First-principles data

DFT (PBEsol) predicts that antisite disorder in Zr4Al3 (P6/mmm) (long-range order parameter 0.75, where 1 is ordered and 0 random) has a smallest nearest-neighbour separation between aluminum atoms of 2.55 Å, a shortest Al–Zr distance of 2.62 Å and a smallest nearest-neighbour separation between zirconium atoms of 2.53 Å.

r2SCAN+rVV10 gives the reaction O-Zr(NEtMe)3* + H2O → O-Zr(NEtMe)2(OH)* + HNEtMe (co-reactant's ligand exchange; following O-H* + Zr(NEtMe)4 → O-Zr(NEtMe)3* + HNEtMe; the grafted Zr is bonded to one O and two OH of the surface) on α-Al2O3(0001) hydroxylated to 15.3 bridging OH/nm² (slab area 1.37 nm² per cell) a change in zero-point energy upon adsorption, before any reaction of 0.09 eV and a ZPE correction to the reaction energy from separated reactants to separated products of 0.09 eV.

RPBE//r2SCAN+rVV10 gives the reaction N-H* + Co(iPr-amd)2 → N-Co(iPr-amd)* + HiPr-amd (first ligand exchange; iPr-amd = N,N'-diisopropylacetamidinato) on β-Si3N4(0001) with 6.0 NH2 and 6.0 NH per nm² (1.50 nm² cell) (remark: r2SCAN+rVV10 missed its lab check on barriers; a higher saddle may lie on the way; a structure isn't fully relaxed) a saddle-point energy relative to the separated reactants of 2.69 eV.

DFT (r2SCAN) gives a Ga atom (neighbours O at 1.95, 1.96, 1.97, 2.11 and 2.13 Å; H at 1.61 Å; nearest metal Zn at 2.77 Å; 1.61 Å from the defect) at interstitial H (charge -1; as H on metal; nearest metals Ga at 1.6 Å, In at 2.6 Å, Ga at 2.7 Å, Zn at 2.7 Å and Ga at 2.8 Å) in amorphous indium gallium zinc oxide with an atomic ratio of In:Ga:Zn = 2:1:1 (remark: not checked against measurements; a learned potential made the glass; usually not the lowest form at this charge; without the cell's charged background, about 0.2 eV higher per unit of positive charge; with the core hole its sign may differ) a Ga 1s BE shift (initial state only) vs. mean Ga BE of the defect-free film of -0.60 eV and an initial-state Ga 1s core-level binding energy shift relative to the same atom in the defect-free structure of -0.31 eV.

RPBE//r2SCAN+rVV10 gives the reaction OH(surface) + HCl(g) → Cl(surface) + H2O(g) on hydroxylated, reconstructed SrO-terminated (001) surface of tetragonal SrTiO3, with OH bridging two Sr and lattice OH, after replacing 5.0 OH per nm² by Cl (1.21 nm^2 surface supercell) (remark: not checked against measurements; a rebuilt layer, which a real surface needn't reach) an average reaction energy from zero to this coverage of -0.85 eV and a mean energy change of the reaction on going from 3.3 nm⁻² to this coverage of -0.76 eV.

r2SCAN+rVV10 gives the reaction B-N + HBr → B-Br + H-N of one molecule with one B-N bond in amorphous SiBCN with 8% H (modelled as Si28B24N54C8H10) (at one 1.47 Å bond picked for a low product, with the attacked B bonded to 3 N, and the leaving N to 3 B at angles of 96° and 118° to the bond) (remark: this method missed its lab check on reaction energies; the glass is a bond-switching model; this glass's gap and easiest reactions may be those of defects; the attacked bond doesn't fully break) a ΔGr (T = 25 °C, pi = 1 bar for every gas) of -1.30 eV, a ΔGr (T = 400 °C, pi = 1 bar for every gas) of -0.68 eV and a ΔGr (T = 900 °C, pi = 1 bar for every gas) of 0.12 eV.

rev-vdW-DF2 predicts that CH2C(CH2)NH2 adsorbed on silicon-terminated NiSi2(111) after deposition of 15.6 at./nm² of silicon (cell cross-section 1.15 nm^2) (remark: the surface itself rearranges; the layer rearranges into a lower form than its reference) has a nearest surface Si distance from adsorbate C of 2.01 Å, a d_C–C of the adsorbed species of 1.47 Å and a r(C–N) within the adsorbate of 1.33 Å.

DFT (PBEsol) predicts that Al,P:HfO2, orthorhombic Pbcn, 9.38% Al + 9.38% P on cation sites (σ = 0, single SQS configuration, Hf26Al3P3O64) (remark: not checked against measurements) has an energy difference from the monoclinic phase, E − E_monoclinic of 99.4 meV per formula unit.

hybrid DFT (HSE06) predicts that a near-interface V_Si at SiO2/relaxed Si0.5Ge0.5(001) (0.8 Å into the Si0.5Ge0.5 from interface 2, at a site bonded to 1 Ge + 2 O + 1 Si) (remark: one site in one model; the defect moves or rebonds away from this site; this method missed its lab check) has a vertical trap level above EV of Si0.5Ge0.5, charge state -1 → -2 of 0.76 eV, an E_relax after vertical transition (-1 → -2) of 0.13 eV, a vertical trap level above EV of Si0.5Ge0.5, charge state -2 → -1 of 0.45 eV, an E_relax after vertical transition (-2 → -1) of 0.18 eV and a total mass-weighted displacement, -1/-2 of 3.9 amu^½ Å.

hybrid DFT (HSE06) gives a Pt atom occupying a Ga lattice site (Pt_Ga) in zinc blende gallium phosphide (F-43m) (net magnetization 2 μB (q = +1), 3 μB (q = 0)) (remark: the spin is unsure; from an extrapolated curve; such barriers missed their lab check, and real ones can be far lower) a classical barrier for hole capture at charge state 0 (configuration-coordinate diagram) of 0.07 eV.

DD-r2SCAN predicts that the vacancy–Mg complex (V_O–Mg_Al) in rhombohedral LAO (lowest-energy configuration for each charge state) (remark: rough, as the host's stress is far from linear; not checked against measurements) has a lowest principal value of the defect elastic dipole, q = +1, Fermi energy at the valence-band maximum (expansion positive) of 4.1 eV, an elastic dipole tensor, middle principal component, q = +1, EF at VBM, positive if the defect expands the lattice of 5.7 eV and a highest principal component of the elastic dipole tensor, P_max (charge state +1, Fermi level at the valence band maximum, positive for expansion of the host) of 8.3 eV.

RPBE//rev-vdW-DF2 predicts that surface AlH(CH3)2 splitting into AlH(CH3) and CH3, all adsorbed, on Al/Sc-terminated Al3Sc(111) precovered with 8.6 Cl per nm² (cell cross-section 1.16 nm^2) (remark: it binds differently on the clean surface) has a TS energy shift, covered minus clean surface, gas-referenced of 1.75 eV.